non-crystalline Si3N4 with 4.3 surface NH2 and 4.3 surface NH per square nanometer, reaction N-H* + RuCpEt(CO)2 → N-RuEt(CO)2* + CpH (RuCpEt(CO)2 = dicarbonyl(cyclopentadienyl)(ethyl)ruthenium) at a full inhibitor layer of acetylacetone (enol) (bound by Hacac + NH2* → C5H7O2* + NH3; 3.4 per nm²), less one molecule per cell,, 1.16 nm² surface unit cell by HSE06-D3(BJ)//r²SCAN+rVV10 (remark: not checked against measurements; its edge-sharing tetrahedra may be unusually reactive; one patch of a glass that a learned potential made; the separated products may be too high; the slab has a lower form) → reaction energy to the fully separated products, referenced to the separated reactants 1.80 eV